Computed values

cubic MgPdTe (F-43m) by DFT-PBEsol => calculated band gap 0.00 eV
tetragonal BaCu2O4 (I41/a) by DFT-HSE06 => calculated band gap 2.23 eV
RuOs (Pmma) by DFT-PBEsol => calculated band gap 0.00 eV
tetragonal Li31MnO8SeCl15 (P4mm) by PBE0 => calculated band gap 5.10 eV
monoclinic Zn2Sn2As3N (C2) by DFT-r2SCAN => calculated band gap 0.00 eV
cubic Cu24Al7Pb (Fm-3m) by DFT-r2SCAN => calculated band gap 0.00 eV
Cs2GeAs2 (Ibam) by DFT-HSE06 => calculated band gap 1.61 eV
YScWN4 (Pnma) by DFT-HSE06 => calculated band gap 3.13 eV
cubic Ta3Co4Be8 (Fm-3m) by DFT-r2SCAN => calculated band gap 0.00 eV
orthorhombic KLaCu2Sb2S6 (Pmn21) by an optimally tuned hybrid with spin-orbit coupling => calculated band gap 1.99 eV
rhombohedral LiMgCr3VO8 (R3m) by r²SCAN+U => calculated band gap 1.23 eV
high-pressure δ-vanadium(V) oxide by DFT-HSE06 => calculated band gap 2.64 eV; vs measured: V2O5 (Pmmn): band gap 2.17 eV
AgF3 (C2/c) by QSGW => calculated band gap 3.88 eV
orthorhombic K4Ag(CN2)2Br (Immm) by r²SCAN+rVV10 => calculated band gap 1.94 eV
triclinic In2Ga7AlAs10 (P1) by DFT-HSE06 => calculated band gap 1.33 eV
monoclinic K3SrCaY3Mn4O16 (P21/m) by DFT-r2SCAN => calculated band gap 1.07 eV